Q: What does DFT-r2SCAN give for O vacancy with added H near the amorphous Al$_2$O$_3$/amorphous In$_3$GaZn$_2$O$_8$ interface (0.6 Å from interface 2 on the amorphous In$_3$GaZn$_2$O$_8$ side) (remark: one site in one model; the passivant doesn't stay bonded at the defect; this method missed its lab check)?
A: The O-H bond length (charge state +3) is 0.995 Å, the harmonic O-H stretch wavenumber (charge state +3) is 3166 cm-1, the anharmonic O-H stretch wavenumber (charge state +3) is 2790 cm-1, the harmonic O-D stretch wavenumber (charge state +3) is 2305 cm-1 and the anharmonic O-D stretch wavenumber (charge state +3) is 2112 cm-1.

Q: What does DFT-r2SCAN give for O vacancy with added H near the amorphous SiO$_2$/amorphous InGaZnO$_4$ interface (0.3 Å from interface 1 on the amorphous SiO$_2$ side) (remark: one site in one model; the passivant doesn't stay bonded at the defect; its depth differs with its charge; this method missed its lab check)?
A: The O-H bond length (charge state +3) is 0.984 Å, the harmonic O-H stretch wavenumber (charge state +3) is 3373 cm-1, the anharmonic O-H stretch wavenumber (charge state +3) is 3100 cm-1, the harmonic O-D stretch wavenumber (charge state +3) is 2456 cm-1 and the anharmonic O-D stretch wavenumber (charge state +3) is 2312 cm-1.

Q: What does DFT-r2SCAN give for a Si dangling bond (backed by one Ge, one O and one Si) with added OH near the interface of HfO2/SiO2 on Si0.75Ge0.25(001) strained to Si (0.6 Å into the Si0.75Ge0.25 from interface 1, the upper (001) face of Si0.75Ge0.25 against SiO2) (remark: one site in one model; this method missed its lab check)?
A: The O-H bond length (charge state 0) is 0.962 Å, the harmonic O-H stretch wavenumber (charge state 0) is 3798 cm-1, the anharmonic O-H stretch wavenumber (charge state 0) is 3621 cm-1, the harmonic O-D stretch wavenumber (charge state 0) is 2765 cm-1 and the anharmonic O-D stretch wavenumber (charge state 0) is 2671 cm-1.

Q: What does ωB97X-D3(BJ) give for gaseous Hthd⁺ (doublet, cation of: 2,2,6,6-tetramethyl-3,5-heptanedione (enol))?
A: The O-H bond length is 1.066 Å.